Simulation summary

| Formula | Symmetry | Case | Functional | Calculated band-gap energy [eV] |
|---|---|---|---|---|
| CaPdF6 | Fm-3m | +3% biaxial strain in the (111) plane | r2SCAN+D3(BJ) | 2.55 |
| Hf2GaSb3 | P-4m2 | at 6 GPa | HISS | 0.00 |
| tetragonal Pd2PtSn | P4/mmm | - | DFT-HSE06 | 0.00 |
| hexagonal MgSe2Sn | P63mc | - | DD-r2SCANH | 1.76 |
| triclinic Hg2MnS2Se2Zn | P1 | +3% biaxial strain in the (001) plane, other dimensions held | GW (G0W0 from r2SCAN) | 0.94 |
| hexagonal BCNa | P63/mmc | - | DFT-r2SCAN | 1.37 |
| hexagonal AlSi2Zr6 | P-62m | on the lattice of Zr6Ga2Al | DFT-HSE06 | 0.00 |
| rhombohedral Al4AsP2Sb | R3m | -1.5% biaxial strain in the (0001) plane | DFT-HSE06 | 0.61 |
| trigonal Cd2Mg2S3Se | P3m1 | - | evGW@r2SCAN | 3.05 |
| Zn4Se3Te | I-42m | - | DFT-HSE06 | 2.24 |
| hexagonal Co4NiPt | P6/mmm | at 3 GPa | PBEsol+DMFT | 0.00 |
| tetragonal CGeSi2 | I-42d | - | GLLB-SC | 1.03 |
| monoclinic AsCl4La4P | C2/m | - | HSE06+D3(BJ) | 0.00 |
| AlB2N3 | P3m1 | - | LDA (VWN) | 3.02 |
| rhombohedral CrF3O3Rb3 | R3 | - | DFT-HSE06 | 4.15 |
| Mg3ZnO4 | Pm-3m | - | DFT-HSE06 | 4.07 |